r2SCAN predicts that Sr₂Rh₃O₈ in C2/m, no. 12 has an electron effective mass m_e* along the b direction of 3.3 m_e, an effective electron mass at 8° to the ab-plane normal of 5.2 m_e and a m_e* (8° from [100]) of 18 m_e.